DFT results

According to BEEF-vdW on rev-vdW-DF2 geometries, an ordered monolayer of the amine C8H19N (R-NH2 → RNH2*, R = octyl) on bare Ni(111) (remark: this kind of calculation missed its lab check; at one density or more, not every molecule is bonded to the surface) has a SAM packing density with the lowest energy per adsorbate (3.85 vs 4.81 vs 5.5) of 4.81 molecules/nm².

According to rev-vdW-DF2, an ordered monolayer of the alcohol C8H18O (R-OH → RO* + H*, R = octyl, H* on a surface anion) on clean β-Ga2O3(010) slab (remark: this kind of calculation missed its lab check; at one density or more, includes a rearrangement of the surface) has a SAM packing density with the lowest energy per adsorbate (1.46 vs 2.91 vs 4.37) of 1.46 molecules/nm².

According to r2SCAN+rVV10 on rev-vdW-DF2 geometries, an ordered monolayer of the carboxylic acid C13H10O2 (R-COOH → RCOO* + ½ H2, R = biphenyl-4-yl) on adsorbate-free Al(111) surface (remark: this kind of calculation missed its lab check) has a SAM packing density with the lowest energy per adsorbate (3.63 vs 4.15 vs 4.84) of 4.84 molecules/nm².

At the rev-vdW-DF2 level, an ordered monolayer of the sulfonic acid C18H38O3S (R-SO3H → RSO3* + ½ H2, R = octadecyl) on adsorbate-free Ir(111) surface (remark: this kind of calculation missed its lab check) shows a SAM packing density with the lowest energy per adsorbate (3.93 vs 4.49 vs 5.24) of 3.93 molecules/nm².

According to BEEF-vdW on rev-vdW-DF2 geometries, an ordered monolayer of the phosphonic acid C6H7O3P (R-PO(OH)2 → RPO3H* + H*, R = phenyl, H* on a surface anion) on pristine RuO2(110) (remark: this kind of calculation missed its lab check; r2SCAN+rVV10's magnetism here may be an artefact; at one density or more, not every molecule is bonded to the surface; at one density or more, protons moved, so the layer isn't quite the equation's product; at one density or more, without spin, though the layer may be magnetic) has a SAM packing density with the lowest energy per adsorbate (2.55 vs 3.4 vs 5.1) of 2.55 molecules/nm².

According to optB88-vdW on rev-vdW-DF2 geometries, an ordered monolayer of the carboxylic acid C11H5F17O2 (R-COOH → RCOO* + H*, R = 1H,1H,2H,2H-perfluorodecyl, H* on a surface anion) on bare wurtzite ZnO(10-10) (remark: this kind of calculation missed its lab check) has a SAM packing density with the lowest energy per adsorbate (1.99 vs 2.39 vs 2.98) of 2.39 molecules/nm².

At the r2SCAN+rVV10 on rev-vdW-DF2 geometries level, an ordered monolayer of the phosphonic acid C10H6F17O3P (R-PO(OH)2 → RPO3H* + ½ H2, R = 1H,1H,2H,2H-perfluorodecyl) on bare Pt(111) (remark: this kind of calculation missed its lab check) shows a SAM packing density with the lowest energy per adsorbate (2.5 vs 3 vs 3.75) of 3.00 molecules/nm².

According to r2SCAN+rVV10 on rev-vdW-DF2 geometries, an ordered monolayer of the carboxylic acid C7H5F9O2 (R-COOH → RCOO* + ½ H2, R = 1H,1H,2H,2H-perfluorohexyl) on bare TiN(100) (remark: this kind of calculation missed its lab check) has a SAM packing density with the lowest energy per adsorbate (2.8 vs 3.2 vs 3.74) of 3.20 molecules/nm².

At the optB88-vdW on rev-vdW-DF2 geometries level, an ordered monolayer of the sulfonic acid C8H18O3S (R-SO3H → RSO3* + ½ H2, R = octyl) on adsorbate-free Au(111) surface (remark: this kind of calculation missed its lab check; without the herringbone reconstruction) shows a SAM packing density with the lowest energy per adsorbate (3.43 vs 3.92 vs 4.58) of 4.58 molecules/nm².

At the rev-vdW-DF2 level, an ordered monolayer of the thiol C12H26S (R-SH → RS* + ½ H2, R = dodecyl) on adsorbate-free Pd(111) surface (remark: this kind of calculation missed its lab check; r2SCAN+rVV10's magnetism here may be an artefact) shows a SAM packing density with the lowest energy per adsorbate (3.81 vs 4.36 vs 5.09) of 3.81 molecules/nm².

According to BEEF-vdW on rev-vdW-DF2 geometries, an ordered monolayer of the alcohol C10H5F17O (R-OH → RO* + H*, R = 1H,1H,2H,2H-perfluorodecyl, H* on a surface anion) on bare tetragonal SrTiO3(001), TiO2-ended (remark: this kind of calculation missed its lab check) has a SAM packing density with the lowest energy per adsorbate (1.65 vs 2.2 vs 3.3) of 1.65 molecules/nm².

At the BEEF-vdW on rev-vdW-DF2 geometries level, an ordered monolayer of the thiol C18H38S (R-SH → RS* + ½ H2, R = octadecyl) on bare Nb(110) (remark: this kind of calculation missed its lab check) shows a SAM packing density with the lowest energy per adsorbate (3.72 vs 4.34 vs 5.21) of 4.34 molecules/nm².

According to optB88-vdW on rev-vdW-DF2 geometries, an ordered monolayer of the amine C4H11N (R-NH2 → RNH2*, R = butyl) on pristine TiC(100) (remark: this kind of calculation missed its lab check) has a SAM packing density with the lowest energy per adsorbate (3.57 vs 4.29 vs 5.36) of 3.57 molecules/nm².

According to r2SCAN+rVV10 on rev-vdW-DF2 geometries, an ordered monolayer of the phosphonic acid C8H19O3P (R-PO(OH)2 → RPO3H* + ½ H2, R = octyl) on adsorbate-free Rh(111) surface (remark: this kind of calculation missed its lab check) has a SAM packing density with the lowest energy per adsorbate (3.22 vs 4.02 vs 4.6) of 4.02 molecules/nm².